Simulation summary

Compound & System & Functional & Remark & Result \\
\hline
wurtzite AlN(0001) capacitor with short-circuited Pt(110) electrodes & 8 cation planes thick, fcc Pt strained to fit the film, abrupt single-domain model, planes counted from the interface that the polarization points away from & r²SCAN+rVV10 & not checked against measurements; an electrode reconstructed & mean cation Bader charge in cation plane 1 2.40 e; mean cation Bader charge in cation plane 2 2.40 e; mean cation Bader charge in cation plane 3 2.40 e; mean cation Bader charge in cation plane 4 2.40 e; mean cation Bader charge in cation plane 5 2.40 e; mean cation Bader charge in cation plane 6 2.40 e \\
wurtzite Al0.67Sc0.33N(0001) capacitor with short-circuited Al(111) electrodes & 8 cation planes thick, ordered alloy with zigzag chains of the rarer cation, fcc Al strained to fit the film, abrupt single-domain model, with 1/3 N added for each outermost cation at its top interface, polarized away from the top interface, planes counted from the interface that the polarization points away from & r²SCAN+rVV10 & not checked against measurements; an electrode reconstructed & mean cation Bader charge in cation plane 1 2.23 e; mean cation Bader charge in cation plane 2 2.23 e; mean cation Bader charge in cation plane 3 2.22 e; mean cation Bader charge in cation plane 4 2.23 e; mean cation Bader charge in cation plane 5 2.23 e; mean cation Bader charge in cation plane 6 2.23 e \\
FE BaTiO3 (tetragonal, P4mm, (001) orientation) between the Ru-terminated faces of two RuAl(001) electrodes shorted together & 16 cation planes thick, ending in TiO2 below and BaO above, CsCl-type RuAl strained to fit the film, abrupt single-domain model, polarized away from the top interface, planes counted from the interface that the polarization points away from & r²SCAN+rVV10 & not checked against measurements; the electrode is strained by up to 5.9% & mean cation Bader charge in cation plane 1 1.45 e; mean cation Bader charge in cation plane 2 2.26 e; mean cation Bader charge in cation plane 3 1.56 e; mean cation Bader charge in cation plane 4 2.28 e; mean cation Bader charge in cation plane 5 1.56 e; mean cation Bader charge in cation plane 6 2.29 e \\
TiN(111)/t-Hf0.5Zr0.5O2(100)/TiN(111) capacitor (P42/nmc film, Ti-terminated electrodes) under short-circuit boundary conditions & 8 cation planes thick, ordered alloy, clamped to the polar phase's lattice, pseudocubic indices, fourfold axis in the plane along the polar phase's long axis, rock-salt TiN strained to fit the film, abrupt single-domain model, planes counted from an interface, mean of both sides & r²SCAN+rVV10 & not checked against measurements & mean cation Bader charge in cation plane 1 2.03 e; mean cation Bader charge in cation plane 2 2.66 e; mean cation Bader charge in cation plane 3 2.67 e; mean cation Bader charge in cation plane 4 2.67 e \\